Computed values

TaC (Fm-3m), interstitial Br, most stable site, Br takes a site of C and pushes that atom out, Br next to 6 C and 6 Ta, host C displaced off the lattice sites, Br taken from Br2 gas by r²SCAN+rVV10 on rescaled r²SCAN geometries (remark: not checked against measurements; the small cell strains the interstitial, raising its energy) → solution energy E_sol excluding zero-point energy 10.33 eV, ΔE_sol (with r2SCAN ZPE correction) 10.36 eV
Sb atom inserted into amorphous Hf₄₁Si₁₁N₄₈, relaxed from the largest voids, mean over sites by DFT (r2SCAN) (remark: not checked against measurements; a learned potential made the glass) → solution energy relative to bulk Sb 1.03 eV
hexagonal B2 Ta1 (P6/mmm, no. 191), Reᵢ by DFT (r2SCAN) (remark: not checked against measurements; the ideal crystal is unstable in this method; it pushes an atom of B off its site) → solution energy of Re relative to bulk Re 8.31 eV
NbSi2 (P6222), Os on Si's site, rich limits set by the pure elements or spontaneous vacancies, ignoring other compounds by RPBE on r²SCAN geometries (remark: not checked against measurements) → dissolution energy of Os from bulk Os (Nb-rich) 1.38 eV, dissolution energy of Os from bulk Os (Si-rich) 2.17 eV
ZrSi2 (Cmcm), K on Zr's site by DFT (r2SCAN) (remark: not checked against measurements) → K impurity formation energy, referenced to bulk K and bulk Zr 5.07 eV
TiSi2 (Cmcm), Nb on Ti's site by DFT (r2SCAN) (remark: not checked against measurements) → Nb impurity formation energy, referenced to bulk Nb and bulk Ti 0.39 eV